Computed values

With rev-vdW-DF2, we obtain for the surface reaction CF3C(O)O_ads → CF2C(O)O_ads + F_ads on Ir(111) with 7.8 × 10¹⁴ cm⁻² of preadsorbed F (in-plane cell area 1.03 nm²) a d(C–F) at the transition state for the bond being cleaved of 2.18 Å, a magnitude of the TS imaginary frequency with the slab atoms held fixed of 85 1/cm, a net adsorbate charge at the transition state from Bader analysis of -0.59 e and a ΔE_ZPE‡ for the forward reaction of -0.06 eV.
With rev-vdW-DF2, we obtain for splitting of an adsorbed CF species into atomic C and atomic F, both adsorbed on Rh(100) a d(C–F) at the transition state for the bond being cleaved of 1.83 Å, a magnitude of the TS imaginary frequency with the slab atoms held fixed of 318 1/cm, a net adsorbate charge at the transition state from Bader analysis of -0.82 e and a ΔE_ZPE‡ for the forward reaction of -0.05 eV.